Ge2 N4 Si1 in Cc, #9, uniaxial strain ε = -2% along [010]; DFT (r2SCAN) (remark: doubtful); hole mass (harmonic mean over directions) 1.351 m_e